First-principles data

Within r²SCAN ΔSCF, an O atom (neighbours Zn at 1.95 Å (which has 5 O), In at 2.10 Å (6 O), In at 2.22 Å (5 O), In at 2.35 Å (6 O); 2.48 Å from the defect) at interstitial H (charge -1; as H on metal; nearest metals In at 1.9 Å, In at 2.0 Å, Ga at 3.0 Å, Ga at 3.2 Å and In at 3.4 Å) in amorphous indium gallium zinc oxide with an atomic ratio of In:Ga:Zn = 2:3:1 (remark: not checked against measurements; a learned potential made the glass; the structure isn't a minimum in HSE06; usually not the lowest form at this charge; without the cell's charged background, about 0.2 eV higher per unit of positive charge) is found to have a core-electron binding energy shift ΔCEBE of O 1s from the O mean in the defect-free film of -0.51 eV.